Calculated properties

Ba2ScIrO6 (Fm-3m), point defect Ba_i⁰, 30-site supercell
functional: r²SCAN+rVV10
DOS near E_F (about ±0.4 eV): 0.244 states/eV per atom
DOS spin polarization near E_F: -72.33 %
total magnetization of the cell: 3.997 Bohr magnetons
largest local magnetic moment (spin contribution): 0.858 Bohr magnetons

Ti3S (Cmcm)
functional: r²SCAN+D3(BJ)-ATM
DOS near E_F (about ±0.4 eV): 0.725 states/eV per atom

infinite-layer CaCuO2, point defect Cd_Cu, 12.5% Cd substitution
functional: r²SCAN
DOS near E_F (about ±0.4 eV): 0.157 states/eV per atom

TiV5 (C2/m), point defect Hf_Ti, 1/4 substitution
functional: optB88-vdW
DOS near E_F (about ±0.4 eV): 1.593 states/eV per atom

Hf2Ta4Si3Ge (Amm2)
functional: MS2
DOS near E_F (about ±0.4 eV): 0.302 states/eV per atom

La3ZnN (R-3c), point defect O_N, 1/6 substitution
functional: SG4
DOS near E_F (about ±0.4 eV): 0.731 states/eV per atom

CaPd2Au4 (I4/mmm)
functional: GGA-PBEsol
DOS near E_F (about ±0.4 eV): 0.374 states/eV per atom

Nb6WIr (Amm2)
functional: HSE
DOS near E_F (about ±0.4 eV): 0.588 states/eV per atom

Ag10Au2AlSn3 (Pmm2), distant pair
functional: WC
remark: doubtful
DOS near E_F (about ±0.4 eV): 0.279 states/eV per atom

ZrGa2 (Cmmm)
functional: GGA-PBEsol
DOS near E_F (about ±0.4 eV): 0.355 states/eV per atom

Sc3PtC (Imma)
functional: HISS
DOS near E_F (about ±0.4 eV): 0.519 states/eV per atom

TaWMo2Se8 (P-6m2), point defect Hf_Mo, 1/6 substitution
functional: r²SCAN+rVV10
DOS near E_F (about ±0.4 eV): 0.329 states/eV per atom

TiV2Ag4 (I4mm)
functional: GGA-PBEsol
DOS near E_F (about ±0.4 eV): 1.004 states/eV per atom
DOS spin polarization near E_F: 29.98 %
largest local magnetic moment (spin contribution): 1.726 Bohr magnetons

V2FeS4 (C2/m)
functional: r²SCAN
DOS near E_F (about ±0.4 eV): 0.586 states/eV per atom
DOS spin polarization near E_F: -40.21 %
largest local magnetic moment (spin contribution): 3.281 Bohr magnetons
enthalpy of mixing ΔH_mix from the C2/m end members V3S4 and Fe3S4: -3.180 meV atom⁻¹

TiMnCu4Ga2 (P4/mmm)
functional: r²SCAN
DOS near E_F (about ±0.4 eV): 0.343 states/eV per atom
DOS spin polarization near E_F: 11.27 %
largest local magnetic moment (spin contribution): 3.925 Bohr magnetons

RhPtNiAl3 (P4mm), point defect Ge_Al (next to 6 Al, 4 Pt and 4 Rh), 1/12 substitution
functional: r²SCAN+rVV10
DOS near E_F (about ±0.4 eV): 0.389 states/eV per atom

uranium oxysulfide (P4/nmm), point defect As_S, 1/8 substitution
functional: optPBE-vdW
remark: doubtful
DOS near E_F (about ±0.4 eV): 1.688 states/eV per atom
DOS spin polarization near E_F: 90.35 %

ZrTi4N2 (R-3m), point defect V_Zr⁰, 28-site supercell
functional: GGA-PBEsol
DOS near E_F (about ±0.4 eV): 0.823 states/eV per atom

TiPd2Zn3 (P4mm)
functional: GGA-PBEsol
DOS near E_F (about ±0.4 eV): 0.563 states/eV per atom
DOS spin polarization near E_F: 2.48 %
largest local magnetic moment (spin contribution): 0.344 Bohr magnetons

Pt3Ni5 (C2/m), point defect Pb_Pt (site 2 of 2), 1/9 substitution
functional: OFR2
DOS near E_F (about ±0.4 eV): 1.288 states/eV per atom
DOS spin polarization near E_F: -53.98 %
total magnetization of the cell: 11.45 Bohr magnetons
largest local magnetic moment (spin contribution): 0.768 Bohr magnetons

Y6CoCu5 (C2/m), point defect Li_Cu (site 2 of 3), 1/10 substitution
functional: BEEF-vdW
DOS near E_F (about ±0.4 eV): 0.767 states/eV per atom

La2IrNi4Sb3 (P-4m2), point defect Sn_Sb (4-fold site), 8.33% Sn substitution
functional: SOGGA
DOS near E_F (about ±0.4 eV): 0.870 states/eV per atom

L10 NiFe (P4/mmm)
functional: r²SCAN+rVV10
DOS near E_F (about ±0.4 eV): 0.628 states/eV per atom
DOS spin polarization near E_F: -57.09 %
largest local magnetic moment (spin contribution): 2.956 Bohr magnetons
expt.: Fe0.5Ni0.5 (alloy, Fm-3m): ordered moment 2.6 μB (for Fe, neutron diffraction and magnetometry)

AlB2-type TaB2 (P6/mmm), Ti substituting for Ta, 1 in 8
functional: GGA-PBEsol
DOS near E_F (about ±0.4 eV): 0.302 states/eV per atom